DFT results

(VₓIn₁₋ₓ)₂O₃ (x = 0.75) (space group C2/c), chemically disordered alloy | r2SCAN+U | formation energy per atom: -2.33 eV/atom
BaYFe2O5 (space group P4/mmm) | r2SCAN+U | formation energy per atom: -2.59 eV/atom
NiₓCa₁₋ₓNb₂O₆ (x = 0.75) (space group Pbcn), chemically disordered alloy | r2SCAN+U | formation energy per atom: -2.78 eV/atom
InₓAl₁₋ₓSb (x = 0.756) (space group F4̄3m), chemically disordered alloy | r2SCAN+rVV10 | formation energy per atom: -0.20 eV/atom